Relaxed structures from a DFT study of these cases:
- an N vacancy with added 2 F near the interface of Si2N2O on Si(001)
- an N vacancy near the interface of Si2N2O on Si(001)

They can include metastable forms and reference structures, such as a clean host or a free molecule. Learned potentials proposed many of the starting structures, and made any amorphous part.

A periodic cell (F2H8N49O25Si161, charge -1), relaxed in r2SCAN:
245
Lattice="11.5491 0 0 0 11.5491 0 -0.0578 0.2343 28.0609" pbc="T T T"
O 7.378 7.496 0.105
N 11.323 0.232 0.165
N 3.503 3.343 0.369
Si 9.489 3.909 0.715
Si 6.54 11.485 0.671
Si 1.375 0.342 0.893
Si 5.106 3.705 0.921
Si 5.908 7.636 0.863
Si 1.367 7.78 0.906
Si 9.699 0.1 0.981
Si 10.478 7.814 0.992
Si 2.074 4.032 1.146
Si 1.892 9.819 2.038
Si 5.811 1.813 2.103
Si 9.62 5.873 2.072
Si 5.961 9.65 2.097
Si 9.519 2.064 2.249
Si 5.591 5.716 2.182
Si 9.754 9.68 2.251
Si 1.663 2.095 2.413
Si 1.918 5.991 2.364
Si 7.644 5.819 3.444
Si 3.892 9.766 3.371
Si 3.8 1.923 3.48
Si 7.618 1.994 3.591
Si 11.468 5.783 3.595
Si 7.782 9.626 3.568
Si 0.087 9.759 3.615
Si 11.35 2.052 3.742
Si 3.825 5.936 3.682
Si 3.817 0.052 4.88
Si 3.822 3.889 4.864
Si 7.662 3.943 4.896
Si 7.673 7.711 4.907
Si 11.524 7.775 4.909
Si 3.855 7.905 4.903
Si 7.687 11.588 4.911
Si 11.499 0.085 5.012
Si 11.463 3.957 5.049
Si 5.73 3.945 6.246
Si 1.913 0.08 6.293
Si 5.741 0.067 6.252
Si 9.565 0.056 6.336
Si 1.916 3.904 6.269
Si 9.527 3.946 6.34
Si 1.913 7.795 6.263
Si 5.753 7.812 6.285
Si 9.595 7.761 6.287
Si 5.741 2.015 7.604
Si 1.923 5.841 7.606
Si 5.713 5.857 7.624
Si 1.905 2.005 7.651
Si 9.56 2.004 7.671
Si 9.572 5.86 7.683
Si 1.881 9.705 7.65
Si 5.74 9.727 7.654
Si 9.561 9.681 7.68
Si 3.829 2.031 8.994
Si 7.629 2.01 9.015
Si 11.511 2.01 8.998
Si -0.006 5.819 8.978
Si 3.804 5.834 9.008
Si 7.627 5.864 9.007
Si 3.809 9.72 9.016
Si 7.635 9.721 9.039
Si 11.513 9.696 9.017
Si -0.015 7.734 10.33
Si 3.801 7.765 10.338
Si 3.813 0.129 10.363
Si 7.628 0.104 10.397
Si 11.509 0.097 10.361
Si 3.792 3.922 10.406
Si 7.629 3.935 10.375
Si 11.522 3.918 10.39
Si 7.614 7.779 10.363
Si 9.585 7.735 11.637
Si 1.89 0.175 11.721
Si 9.567 3.916 11.722
Si 5.691 7.747 11.723
Si 1.897 7.768 11.71
Si 9.58 11.637 11.712
Si 5.701 0.117 11.773
Si 1.871 3.92 11.809
Si 5.718 3.927 11.765
Si 9.537 5.859 13.049
Si 9.598 9.65 12.967
Si 5.64 9.682 13.035
Si 1.883 9.758 12.966
Si 9.593 1.995 13.103
Si 5.699 5.84 13.131
Si 1.895 5.881 13.136
Si 1.865 2.016 13.243
Si 5.729 2.043 13.186
Si 7.635 9.544 14.226
Si -0.016 9.785 14.299
Si 11.447 5.986 14.389
Si 3.707 9.699 14.412
Si 7.707 1.953 14.5
Si 7.639 5.787 14.464
Si 11.417 2.049 14.596
Si 3.839 2.054 14.62
Si 3.815 5.866 14.558
Si 7.637 11.389 15.592
Si 11.511 7.959 15.695
Si 11.489 4.157 15.815
Si 7.544 7.746 15.751
Si 3.613 7.829 15.846
Si 7.789 3.894 15.892
Si 3.868 11.542 15.861
Si 11.361 11.51 15.872
Si 3.797 4.019 16.073
F 1.788 2.028 16.486
Si 9.523 8.205 16.895
Si 5.842 10.708 16.917
Si 1.829 0.468 17.004
Si 5.579 8.176 17.071
Si 5.875 3.676 17.229
Si 9.348 11.132 17.155
Si 9.701 4.425 17.306
Si 1.739 4.506 17.333
Si 1.682 7.72 17.292
O 9.291 1.005 18.017
N 1.588 6.088 18.049
N 9.084 9.598 18.017
N 6.078 2.205 18.272
H 10.032 3.342 18.255
F 2.883 9.934 18.291
Si 9.762 6.578 18.48
O 5.303 7.271 18.457
O 1.444 3.489 18.598
N 6.305 4.702 18.621
N 1.84 0.704 18.696
Si 6.141 0.512 18.753
N 8.265 7.177 19.117
Si 5.48 5.966 19.43
Si 1.835 9.252 19.425
Si 8.856 1.471 19.497
Si 1.722 2.217 19.538
Si 6.644 3.276 19.508
Si 8.321 8.878 19.463
N 4.87 11.24 19.646
Si 3.266 0.262 19.71
Si 1.107 6.461 19.69
N 11.016 6.982 19.673
O 0.232 9.549 19.771
N 7.501 0.497 19.89
H 7.899 6.705 19.94
O 6.84 9.399 19.949
N 3.371 1.999 20.034
N 8.246 3.032 19.978
N 4.097 5.107 20.004
N 2.204 7.787 20.322
O 10.132 1.196 20.46
Si 10.936 8.438 20.625
N 2.518 10.508 20.586
Si 4.12 3.379 20.689
O 6.265 6.446 20.836
Si 5.519 10.017 20.755
O 5.724 3.122 20.856
N 1.323 5.287 20.864
N 9.327 8.894 20.876
N 0.819 2.475 21.042
Si 2.998 5.469 21.255
N 4.76 8.584 21.449
Si 7.489 0.345 21.604
Si 10.836 2.08 21.631
Si 8.424 3.276 21.695
O 10.034 3.506 21.825
Si 3.103 8.111 21.807
Si 1.363 3.891 21.853
N 3.079 3.873 21.91
N 6.041 11.119 22.014
H 7.678 4.446 22.137
Si 5.938 7.446 22.102
O 0.018 8.265 22.134
Si 2.401 10.73 22.233
N 8.722 10.995 22.339
Si 8.743 9.309 22.431
N 8.033 1.781 22.507
N 3.08 6.568 22.542
N 7.244 8.446 22.7
O 3.592 11.695 22.698
O 1.071 11.397 22.841
N 2.61 9.235 22.989
Si 5.104 0.296 23.213
N 10.752 1.417 23.242
Si 9.135 0.722 23.417
N 5.166 2.009 23.386
H 6.054 2.493 23.388
N 0.824 4.253 23.492
N 5.405 6.395 23.483
H 6.908 8.747 23.617
Si 11.139 8.091 23.697
Si 0.825 1.061 23.888
O 7.964 6.066 23.875
N 10.564 6.51 23.913
N 9.769 9.138 23.887
N 2.214 2.105 23.978
Si 3.793 5.967 24.005
Si 3.889 2.598 24.304
Si 11.34 5.12 24.449
N 3.514 4.303 24.467
Si 6.545 5.956 24.62
Si 2.224 9.362 24.633
Si 1.91 3.654 24.691
Si 9.239 5.966 24.814
N 0.897 8.226 24.834
N 5.376 11.341 24.819
N 8.518 11.56 24.907
N 9.888 4.373 25.024
H 1.823 10.7 24.951
H 5.2 10.394 25.127
O 6.561 4.449 25.218
Si 9.22 10.03 25.257
N 3.216 6.772 25.431
O 0.576 0.708 25.459
O 3.483 9.29 25.735
O 6.456 7.081 25.805
N 0.649 5.57 25.917
Si 1.516 7.002 25.881
N 4.131 2.075 25.984
Si 5.409 0.958 26.069
N 6.857 1.94 26.148
O 8.087 9.182 26.081
O 8.953 6.7 26.24
N 9.79 1.74 26.319
O 10.413 10.488 26.279
Si 8.256 0.973 26.364
N 1.632 3.252 26.355
Si 9.763 3.438 26.441
Si 10.976 0.477 26.537
Si 6.874 3.609 26.594
Si 7.723 7.703 26.605
Si 3.564 7.944 26.653
Si 2.946 2.441 27.154
Si 0.791 4.435 27.27
N 8.367 3.881 27.36
N 1.997 7.7 27.396
O 5.445 11.641 27.461
O 5.783 4.23 27.575
H 10.02 8.205 27.642
N 10.786 3.974 27.703
O 4.73 8.024 27.735
O 2.409 1.022 27.799
N 8.141 0.283 28.005

A periodic cell (F2H8N49O25Si161, charge -1), relaxed in r2SCAN:
245
Lattice="11.5491 0 0 0 11.5491 0 -0.0578 0.2343 28.0609" pbc="T T T"
O 7.363 7.483 0.106
N 11.323 0.233 0.173
N 3.503 3.337 0.367
Si 9.492 3.911 0.73
Si 6.538 11.486 0.681
Si 1.38 0.335 0.896
Si 5.105 3.702 0.925
Si 5.899 7.63 0.872
Si 1.364 7.773 0.914
Si 9.698 0.098 0.989
Si 10.478 7.807 0.99
Si 2.077 4.025 1.152
Si 1.898 9.811 2.035
Si 5.817 1.812 2.106
Si 9.623 5.871 2.08
Si 5.962 9.644 2.099
Si 5.59 5.709 2.188
Si 9.755 9.672 2.249
Si 9.524 2.061 2.254
Si 1.67 2.086 2.414
Si 1.923 5.984 2.366
Si 7.646 5.811 3.446
Si 3.896 9.756 3.37
Si 3.806 1.916 3.481
Si 7.624 1.986 3.593
Si 11.475 5.772 3.595
Si 7.786 9.615 3.567
Si 0.094 9.745 3.608
Si 11.359 2.04 3.741
Si 3.827 5.927 3.687
Si 3.824 0.041 4.875
Si 3.83 3.879 4.864
Si 7.671 3.935 4.896
Si 7.681 7.701 4.908
Si 11.535 7.763 4.906
Si 3.862 7.896 4.904
Si 7.696 11.576 4.907
Si 11.512 0.069 5.004
Si 11.475 3.945 5.045
Si 5.749 0.052 6.243
Si 5.739 3.933 6.242
Si 1.924 0.065 6.288
Si 1.926 3.891 6.267
Si 9.543 3.933 6.333
Si 9.608 7.746 6.282
Si 1.923 7.781 6.263
Si 5.762 7.799 6.284
Si 9.582 11.587 6.323
Si 1.919 1.989 7.644
Si 5.752 1.997 7.59
Si 9.586 1.984 7.649
Si 1.937 5.826 7.605
Si 5.727 5.843 7.622
Si 1.895 9.691 7.647
Si 5.752 9.715 7.647
Si 9.59 5.843 7.676
Si 9.579 9.667 7.669
Si 3.844 2.015 8.984
Si 7.654 1.985 8.976
Si 11.528 1.995 8.99
Si 0.009 5.801 8.977
Si 3.82 5.816 9.006
Si 7.646 5.842 8.998
Si 3.824 9.702 9.012
Si 7.653 9.703 9.021
Si 11.527 9.681 9.013
Si 7.656 3.894 10.341
Si 0.005 7.719 10.326
Si 3.821 7.747 10.333
Si 7.641 7.764 10.344
Si 3.831 0.114 10.353
Si 7.655 0.091 10.367
Si -0.006 3.898 10.387
Si 3.81 3.9 10.402
Si -0.019 11.632 10.354
Si 9.603 7.709 11.628
Si 5.735 0.106 11.74
Si 1.91 0.163 11.717
Si 5.757 3.883 11.728
Si 9.576 3.887 11.699
Si 1.917 7.741 11.703
Si 5.724 7.716 11.699
Si 9.596 11.623 11.694
Si 1.891 3.911 11.81
Si 9.628 9.635 12.945
Si 9.562 5.823 13.023
Si 1.913 9.739 12.95
Si 5.688 9.669 12.984
Si 9.607 1.975 13.09
Si 5.752 5.789 13.075
Si 1.921 5.869 13.15
Si 1.881 2 13.246
Si 5.746 2.015 13.174
Si 7.665 9.532 14.202
Si 0.01 9.793 14.28
Si 7.669 5.765 14.437
Si 11.465 5.969 14.39
Si 3.768 9.701 14.359
Si 7.723 1.944 14.492
Si 3.88 5.826 14.508
Si 3.862 2.031 14.624
Si 11.422 2.035 14.595
Si 7.661 11.373 15.575
Si 7.588 7.73 15.722
Si 3.811 7.814 15.727
Si 11.486 7.965 15.657
Si 11.508 4.136 15.811
Si 7.802 3.89 15.886
Si 3.887 11.502 15.86
Si 11.371 11.496 15.875
Si 3.812 4.012 16.052
F 1.823 1.983 16.487
Si 1.816 6.977 16.57
Si 9.538 8.221 16.895
Si 5.871 10.69 16.901
Si 1.842 0.427 17.001
Si 5.66 8.185 17.063
Si 5.878 3.671 17.207
Si 9.355 11.119 17.157
Si 9.718 4.411 17.291
Si 1.765 4.517 17.282
O 9.294 0.999 18.014
N 9.085 9.593 18.046
N 1.648 6.091 18.094
F 2.096 9.577 18.225
N 6.075 2.199 18.271
H 10.035 3.353 18.275
Si 9.763 6.576 18.447
O 5.328 7.282 18.444
O 1.466 3.491 18.573
N 6.295 4.699 18.618
Si 6.154 0.504 18.724
N 1.887 0.694 18.7
N 8.264 7.156 19.104
Si 5.5 5.984 19.421
Si 8.854 1.47 19.488
Si 1.727 2.238 19.518
Si 6.638 3.276 19.499
Si 8.298 8.854 19.468
N 11.019 7.03 19.641
N 4.848 11.214 19.603
Si 3.306 0.353 19.725
Si 1.11 6.521 19.677
Si 1.69 9.465 19.765
N 7.499 0.489 19.881
H 7.924 6.677 19.932
O 6.819 9.393 19.947
O 0.097 9.626 19.936
N 3.381 2.05 20.04
N 8.238 3.027 19.974
N 4.111 5.148 20.025
N 2.122 7.907 20.343
O 10.127 1.198 20.461
Si 4.13 3.427 20.695
Si 10.852 8.395 20.691
Si 5.51 10.019 20.748
N 2.535 10.641 20.66
N 1.327 5.334 20.849
O 6.273 6.477 20.836
O 5.725 3.141 20.858
N 9.245 8.817 20.929
N 0.813 2.5 21.025
Si 2.997 5.485 21.263
N 4.734 8.598 21.447
Si 7.489 0.348 21.592
Si 10.832 2.092 21.622
Si 8.416 3.277 21.687
O 10.026 3.516 21.816
Si 1.347 3.924 21.836
Si 3.086 8.132 21.824
N 3.066 3.896 21.91
N 6.021 11.146 21.992
H 7.672 4.446 22.133
Si 5.917 7.456 22.107
O -0.019 8.232 22.171
Si 2.43 10.79 22.328
N 8.71 10.99 22.343
N 8.029 1.78 22.499
N 3.059 6.593 22.542
Si 8.695 9.306 22.471
N 7.184 8.477 22.744
O 3.612 11.735 22.792
O 1.07 11.428 22.87
N 2.598 9.26 23.009
Si 5.147 0.33 23.237
N 10.741 1.433 23.238
Si 9.127 0.727 23.417
N 5.177 2.042 23.398
H 6.051 2.549 23.421
N 0.813 4.275 23.481
N 5.386 6.393 23.475
H 6.814 8.803 23.639
Si 11.107 8.089 23.736
Si 0.806 1.099 23.905
O 7.95 6.07 23.866
N 10.54 6.51 23.937
N 9.74 9.137 23.912
N 2.2 2.133 23.979
Si 3.78 5.98 24.006
Si 3.877 2.611 24.31
N 3.505 4.321 24.469
Si 11.322 5.12 24.454
Si 6.532 5.97 24.616
Si 1.898 3.682 24.695
Si 2.2 9.365 24.662
Si 9.213 5.956 24.821
N 5.431 11.358 24.831
N 0.879 8.226 24.852
N 8.516 11.573 24.912
N 9.874 4.368 25.029
H 1.788 10.702 24.97
H 5.244 10.41 25.131
O 6.559 4.468 25.227
Si 9.206 10.042 25.279
N 3.207 6.793 25.423
O 0.567 0.727 25.469
O 6.439 7.11 25.785
O 3.466 9.306 25.751
N 0.654 5.559 25.911
Si 1.509 6.998 25.89
N 4.123 2.074 25.98
Si 5.415 0.975 26.083
O 8.077 9.195 26.106
N 6.858 1.959 26.157
O 8.923 6.696 26.241
N 9.786 1.747 26.33
O 10.412 10.497 26.283
Si 8.252 0.984 26.375
N 1.63 3.254 26.355
Si 9.757 3.442 26.454
Si 10.972 0.486 26.551
Si 6.873 3.627 26.605
Si 7.705 7.71 26.608
Si 3.554 7.951 26.662
Si 2.94 2.438 27.156
Si 0.791 4.432 27.279
N 8.365 3.891 27.373
N 1.992 7.691 27.4
O 5.44 11.656 27.47
O 5.774 4.243 27.576
H 10.024 8.187 27.638
N 10.784 3.981 27.708
O 4.723 8.023 27.738
O 2.404 1.016 27.792
N 8.138 0.286 28.008

A periodic cell (F2H8N49O25Si161, net moment 1 μB), relaxed in r2SCAN:
245
Lattice="11.5491 0 0 0 11.5491 0 -0.0578 0.2343 28.0609" pbc="T T T"
O 7.363 7.481 0.106
N 11.322 0.231 0.175
N 3.503 3.334 0.369
Si 9.49 3.91 0.726
Si 6.539 11.484 0.681
Si 1.378 0.334 0.898
Si 5.104 3.702 0.924
Si 5.899 7.629 0.871
Si 1.363 7.772 0.914
Si 9.697 0.096 0.99
Si 10.477 7.806 0.989
Si 2.077 4.024 1.152
Si 1.897 9.81 2.036
Si 5.817 1.811 2.105
Si 9.623 5.869 2.078
Si 5.963 9.643 2.099
Si 5.589 5.708 2.187
Si 9.755 9.67 2.248
Si 9.523 2.06 2.252
Si 1.67 2.086 2.415
Si 1.923 5.984 2.367
Si 7.646 5.811 3.444
Si 3.896 9.756 3.369
Si 3.807 1.916 3.48
Si 7.623 1.987 3.592
Si 11.473 5.773 3.594
Si 7.786 9.615 3.566
Si 0.092 9.747 3.608
Si 11.357 2.041 3.74
Si 3.828 5.927 3.687
Si 3.825 0.041 4.874
Si 3.831 3.879 4.862
Si 7.67 3.936 4.893
Si 7.681 7.701 4.905
Si 11.534 7.764 4.905
Si 3.862 7.897 4.903
Si 7.696 11.577 4.905
Si 11.51 0.071 5.003
Si 11.473 3.946 5.044
Si 5.751 0.053 6.242
Si 5.74 3.934 6.241
Si 1.923 0.067 6.285
Si 1.926 3.892 6.263
Si 9.54 3.933 6.332
Si 9.606 7.748 6.28
Si 1.922 7.783 6.259
Si 5.762 7.801 6.282
Si 9.579 11.588 6.322
Si 1.918 1.991 7.639
Si 5.753 2 7.591
Si 1.936 5.827 7.599
Si 5.726 5.845 7.618
Si 1.895 9.693 7.643
Si 5.754 9.716 7.646
Si 9.581 1.986 7.651
Si 9.588 5.845 7.673
Si 9.577 9.668 7.669
Si 3.842 2.016 8.979
Si 7.651 1.985 8.984
Si 11.526 1.994 8.984
Si 0.008 5.802 8.969
Si 3.819 5.818 8.999
Si 7.644 5.845 8.995
Si 3.824 9.706 9.006
Si 7.653 9.706 9.025
Si 11.527 9.683 9.008
Si 3.831 0.116 10.349
Si 7.655 3.901 10.342
Si 0.002 7.719 10.316
Si 3.821 7.75 10.324
Si 7.638 7.764 10.345
Si 11.526 11.633 10.348
Si 7.652 0.091 10.377
Si -0.008 3.898 10.377
Si 3.81 3.903 10.394
Si 9.605 7.716 11.625
Si 5.726 0.105 11.747
Si 1.908 0.165 11.707
Si 5.752 3.881 11.727
Si 9.582 3.888 11.699
Si 1.915 7.748 11.691
Si 5.717 7.722 11.699
Si 9.599 11.626 11.698
Si 1.89 3.902 11.798
Si 9.623 9.637 12.948
Si 1.905 9.74 12.941
Si 9.554 5.828 13.02
Si 5.678 9.667 12.995
Si 9.61 1.979 13.095
Si 5.76 5.791 13.071
Si 1.92 5.867 13.121
Si 1.882 1.999 13.238
Si 5.747 2.015 13.177
Si 7.659 9.535 14.204
Si 0.011 9.805 14.28
Si 7.67 5.761 14.446
Si 11.462 5.962 14.365
Si 3.745 9.698 14.36
Si 7.725 1.938 14.493
Si 3.882 5.796 14.48
Si 3.856 2.02 14.616
Si 11.433 2.039 14.591
Si 11.458 7.959 15.637
Si 7.658 11.372 15.58
Si 7.579 7.731 15.718
Si 3.803 7.779 15.707
Si 11.509 4.148 15.811
Si 7.806 3.879 15.887
Si 3.879 11.499 15.864
Si 11.37 11.508 15.881
Si 3.824 3.999 16.051
F 1.825 2.002 16.5
Si 1.803 7.28 16.746
Si 9.522 8.213 16.902
Si 5.865 10.692 16.904
Si 1.839 0.441 17.012
Si 5.649 8.175 17.071
Si 5.888 3.671 17.22
Si 9.352 11.122 17.162
Si 9.718 4.408 17.299
Si 1.771 4.482 17.312
O 9.296 0.999 18.017
N 1.651 6.097 18.042
N 9.086 9.589 18.043
F 2.115 9.616 18.236
N 6.076 2.199 18.272
H 10.052 3.345 18.27
O 5.318 7.274 18.444
Si 9.762 6.569 18.451
O 1.457 3.49 18.59
N 6.305 4.698 18.62
Si 6.155 0.503 18.731
N 1.883 0.699 18.709
N 8.264 7.154 19.102
Si 5.503 5.979 19.429
Si 8.859 1.468 19.495
Si 1.725 2.231 19.542
Si 6.646 3.273 19.505
Si 8.3 8.853 19.474
N 11.029 7.027 19.625
N 4.848 11.21 19.603
Si 3.309 0.351 19.733
Si 1.118 6.517 19.666
Si 1.691 9.472 19.777
N 7.5 0.488 19.881
H 7.92 6.674 19.929
O 6.82 9.392 19.939
O 0.097 9.62 19.929
N 3.384 2.048 20.042
N 8.245 3.026 19.974
N 4.112 5.141 20.018
N 2.129 7.904 20.324
O 10.135 1.196 20.461
Si 4.135 3.422 20.703
Si 10.856 8.389 20.691
N 2.535 10.643 20.667
N 1.336 5.328 20.828
O 6.277 6.476 20.835
Si 5.514 10.016 20.753
O 5.73 3.139 20.859
N 9.249 8.811 20.928
N 0.813 2.5 21.032
Si 3.003 5.481 21.26
N 4.736 8.593 21.443
Si 7.491 0.345 21.596
Si 10.832 2.089 21.631
Si 8.419 3.277 21.693
O 10.029 3.515 21.816
Si 1.348 3.925 21.841
Si 3.091 8.129 21.822
N 3.067 3.896 21.909
N 6.022 11.145 21.992
H 7.673 4.447 22.132
Si 5.919 7.453 22.112
O -0.014 8.221 22.166
Si 2.431 10.789 22.338
N 8.714 10.988 22.339
N 8.032 1.778 22.498
N 3.059 6.59 22.535
Si 8.699 9.304 22.474
N 7.185 8.478 22.74
O 3.615 11.736 22.79
O 1.07 11.429 22.871
N 2.598 9.255 23.005
Si 5.149 0.33 23.241
N 10.742 1.431 23.243
Si 9.129 0.722 23.421
N 5.175 2.043 23.395
H 6.052 2.544 23.442
N 0.816 4.282 23.478
N 5.386 6.392 23.473
H 6.818 8.801 23.637
Si 11.108 8.084 23.736
Si 0.808 1.098 23.912
O 7.947 6.067 23.864
N 10.538 6.508 23.935
N 9.744 9.136 23.908
N 2.198 2.135 23.977
Si 3.78 5.979 24.008
Si 3.876 2.609 24.314
N 3.505 4.319 24.466
Si 11.32 5.119 24.454
Si 6.53 5.966 24.618
Si 1.898 3.684 24.697
Si 2.202 9.359 24.662
Si 9.211 5.952 24.82
N 0.879 8.223 24.849
N 5.432 11.355 24.831
N 8.515 11.567 24.911
N 9.873 4.364 25.026
H 1.793 10.699 24.96
H 5.254 10.406 25.131
O 6.557 4.463 25.225
Si 9.208 10.038 25.28
N 3.206 6.793 25.42
O 0.572 0.723 25.473
O 3.467 9.303 25.75
O 6.437 7.107 25.784
N 0.656 5.554 25.908
Si 1.509 6.996 25.89
N 4.123 2.07 25.98
Si 5.415 0.971 26.086
O 8.078 9.19 26.101
N 6.857 1.954 26.155
O 8.921 6.69 26.24
N 9.787 1.742 26.327
O 10.414 10.494 26.282
Si 8.252 0.98 26.376
N 1.631 3.252 26.356
Si 9.757 3.438 26.452
Si 10.972 0.482 26.553
Si 6.873 3.623 26.604
Si 7.704 7.706 26.608
Si 3.555 7.95 26.662
Si 2.94 2.435 27.158
Si 0.791 4.429 27.279
N 8.365 3.888 27.37
N 1.992 7.689 27.4
O 5.439 11.652 27.472
O 5.773 4.24 27.575
H 10.024 8.184 27.636
N 10.783 3.978 27.706
O 4.723 8.022 27.739
O 2.403 1.013 27.794
N 8.138 0.283 28.008

A periodic cell (F2H8N49O25Si161, charge +1), relaxed in r2SCAN:
245
Lattice="11.5491 0 0 0 11.5491 0 -0.0578 0.2343 28.0609" pbc="T T T"
O 7.376 7.489 0.105
N 11.323 0.232 0.182
N 3.505 3.333 0.375
Si 9.495 3.915 0.723
Si 6.543 11.484 0.687
Si 1.38 0.332 0.903
Si 5.107 3.702 0.926
Si 5.91 7.631 0.869
Si 1.365 7.769 0.91
Si 9.699 0.095 0.994
Si 10.479 7.804 0.988
Si 2.078 4.022 1.155
Si 1.893 9.804 2.039
Si 5.816 1.809 2.108
Si 9.621 5.87 2.078
Si 5.963 9.64 2.101
Si 9.521 2.061 2.25
Si 5.59 5.709 2.185
Si 9.753 9.666 2.249
Si 1.666 2.083 2.419
Si 1.918 5.982 2.368
Si 7.643 5.805 3.444
Si 3.892 9.745 3.368
Si 3.803 1.908 3.479
Si 7.622 1.982 3.592
Si 11.467 5.768 3.596
Si 7.784 9.606 3.567
Si 0.086 9.738 3.613
Si 11.35 2.034 3.742
Si 3.825 5.922 3.684
Si 3.822 3.872 4.858
Si 7.662 3.929 4.892
Si 7.672 7.692 4.906
Si 11.521 7.756 4.911
Si 3.855 7.887 4.905
Si 3.813 11.579 4.868
Si 7.688 11.567 4.901
Si 11.495 0.063 5.006
Si 11.462 3.939 5.046
Si 5.729 3.923 6.237
Si 5.738 11.585 6.232
Si 1.912 0.053 6.28
Si 1.916 3.881 6.26
Si 9.525 3.923 6.334
Si 9.591 7.735 6.287
Si 1.912 7.77 6.26
Si 5.754 7.787 6.284
Si 9.561 11.578 6.327
Si 1.902 1.977 7.632
Si 5.734 1.98 7.574
Si 1.922 5.813 7.598
Si 5.715 5.829 7.62
Si 1.88 9.681 7.641
Si 5.74 9.704 7.645
Si 9.554 1.976 7.654
Si 9.566 5.83 7.681
Si 9.555 9.657 7.675
Si 3.829 1.995 8.966
Si 7.613 1.968 8.982
Si 11.508 1.976 8.973
Si -0.009 5.784 8.965
Si 3.805 5.801 8.997
Si 7.623 5.823 9.011
Si 3.809 9.691 9.002
Si 7.629 9.693 9.035
Si 11.509 9.668 9.004
Si 3.818 0.102 10.343
Si -0.021 7.701 10.308
Si 3.804 7.735 10.319
Si 11.504 11.619 10.341
Si 3.796 3.877 10.38
Si 7.604 3.868 10.356
Si 11.514 3.874 10.366
Si 7.607 7.748 10.355
Si 7.623 11.633 10.386
Si 9.584 7.701 11.619
Si 1.891 0.14 11.691
Si 9.547 3.831 11.68
Si 1.894 7.729 11.677
Si 5.683 7.71 11.716
Si 9.579 11.612 11.694
Si 1.875 3.868 11.768
Si 5.699 3.876 11.765
Si 5.697 11.644 11.762
Si 9.597 9.629 12.942
Si 1.889 9.721 12.925
Si 9.464 5.777 12.959
Si 5.657 9.656 13.01
Si 9.601 1.944 13.12
Si 1.891 5.827 13.077
Si 5.682 5.796 13.12
Si 1.872 1.973 13.218
Si 5.722 1.999 13.207
Si 11.391 5.823 14.223
Si 7.643 9.52 14.212
Si 0 9.765 14.259
Si 7.623 5.749 14.449
Si 3.712 9.675 14.361
Si 7.712 1.928 14.513
Si 3.784 5.792 14.535
Si 3.795 2.013 14.636
Si 11.472 2.008 14.605
Si 11.345 7.802 15.436
Si 7.663 11.359 15.585
Si 7.535 7.717 15.728
Si 11.488 4.111 15.795
Si 3.672 7.801 15.78
Si 7.795 3.876 15.892
Si 3.89 11.493 15.855
Si 11.396 11.484 15.895
Si 3.786 3.955 16.09
Si 1.586 7.429 16.858
Si 9.509 8.159 16.876
Si 5.874 10.69 16.926
Si 5.595 8.167 17.072
Si 1.877 11.674 17.076
Si 5.888 3.663 17.233
Si 9.361 11.111 17.174
Si 9.712 4.403 17.311
Si 1.736 4.463 17.295
F 0.957 8.583 17.852
O 9.316 0.987 18.022
N 1.591 6.084 17.985
N 9.113 9.567 18.014
N 6.1 2.198 18.273
H 10.057 3.319 18.252
F 2.703 9.822 18.402
O 1.378 3.422 18.506
Si 9.782 6.571 18.484
O 5.317 7.277 18.453
N 1.921 0.727 18.646
N 6.314 4.7 18.617
Si 6.184 0.512 18.751
N 8.284 7.161 19.124
Si 5.517 5.982 19.433
Si 8.884 1.475 19.502
Si 1.713 2.237 19.53
Si 6.667 3.277 19.507
Si 8.332 8.863 19.475
N 4.893 11.25 19.639
Si 1.128 6.519 19.662
N 11.043 7.038 19.653
Si 3.356 0.378 19.75
Si 1.806 9.484 19.752
N 7.529 0.496 19.889
O 6.849 9.406 19.935
O 0.206 9.663 19.943
N 3.382 2.085 19.991
N 8.267 3.035 19.971
N 4.123 5.145 20.004
H 7.939 6.692 19.958
N 2.185 7.899 20.302
O 10.166 1.207 20.456
Si 4.149 3.438 20.692
Si 10.917 8.44 20.681
N 2.54 10.714 20.686
O 5.739 3.134 20.85
N 1.366 5.314 20.797
O 6.288 6.476 20.835
Si 5.553 10.029 20.775
N 9.307 8.873 20.904
N 0.832 2.503 21.023
Si 3.023 5.491 21.256
N 4.765 8.607 21.446
Si 7.515 0.364 21.609
Si 10.85 2.098 21.638
Si 8.443 3.294 21.694
O 10.054 3.53 21.804
Si 1.373 3.926 21.842
Si 3.12 8.137 21.829
N 3.091 3.902 21.904
N 6.052 11.156 22.012
H 7.694 4.467 22.118
Si 5.947 7.459 22.114
O 0.022 8.241 22.163
N 8.743 11.01 22.342
Si 2.444 10.817 22.357
N 8.057 1.798 22.5
N 3.076 6.595 22.532
Si 8.739 9.325 22.462
N 7.228 8.481 22.716
O 3.636 0.205 22.813
O 1.08 11.441 22.895
N 2.619 9.271 22.999
Si 5.172 0.341 23.26
N 10.76 1.453 23.251
Si 9.149 0.74 23.433
N 5.194 2.055 23.406
H 6.068 2.56 23.472
N 0.834 4.295 23.465
N 5.404 6.405 23.472
H 6.888 8.774 23.635
Si 11.13 8.093 23.73
Si 0.822 1.115 23.93
O 7.96 6.072 23.863
N 10.552 6.519 23.924
N 9.77 9.151 23.9
N 2.207 2.155 23.976
Si 3.799 5.988 24.01
Si 3.888 2.617 24.322
Si 11.333 5.127 24.441
N 3.52 4.33 24.466
Si 6.545 5.971 24.621
Si 1.911 3.706 24.703
Si 2.219 9.365 24.662
Si 9.226 5.963 24.816
N 0.9 8.225 24.842
N 5.454 11.36 24.846
N 8.529 11.578 24.912
N 9.888 4.372 25.017
H 1.806 10.704 24.963
H 5.27 10.411 25.142
O 6.562 4.468 25.224
Si 9.225 10.046 25.276
N 3.224 6.802 25.417
O 0.586 0.736 25.487
O 6.452 7.113 25.785
O 3.481 9.31 25.751
N 0.682 5.549 25.89
Si 1.526 6.998 25.885
N 4.128 2.072 25.985
Si 5.423 0.976 26.099
O 8.093 9.194 26.09
N 6.864 1.96 26.162
O 8.938 6.698 26.237
N 9.794 1.751 26.33
O 10.428 10.501 26.281
Si 8.259 0.987 26.381
N 1.641 3.255 26.357
Si 9.765 3.449 26.447
Si 10.98 0.49 26.559
Si 6.879 3.629 26.606
Si 7.719 7.713 26.608
Si 3.567 7.957 26.664
Si 2.944 2.434 27.164
Si 0.8 4.433 27.277
N 8.373 3.899 27.365
N 2.001 7.688 27.398
O 5.44 11.658 27.483
O 5.777 4.241 27.577
H 10.024 8.187 27.636
N 10.789 3.992 27.701
O 4.734 8.025 27.739
O 2.405 1.014 27.8
N 8.142 0.284 28.01
